DFT results

According to vdW-DF-C09, ordered Hf0.5Ti0.5Ge (Cmmm) has an atomic volume of 17.2 Å³/atom.
At the PET-OMat-S (machine-learned potential) level, Pb2FeNbO6 (Fm-3m) (at 5 GPa) shows an atomic volume of 12.4 Å³/atom.